Computed values

Within transition-state theory on RPBE with r2SCAN+rVV10's prefactor, a single Mo adatom on Cu(100) with Au in a quarter of its top layer (remark: not checked against measurements; the adatom is metastable, as it's lower once it enters or rearranges the surface; the added element's arrangement is assumed) is found to have an adatom hop rate per path along the easy diffusion direction at 25 °C of 110000 s⁻¹, an adatom hop rate per path along the easy diffusion direction at 100 °C of 3.8e+06 s⁻¹, an adatom hop rate per path along the easy diffusion direction at 250 °C of 2.1e+08 s⁻¹ and an adatom hop rate per path along the easy diffusion direction at 400 °C of 2e+09 s⁻¹.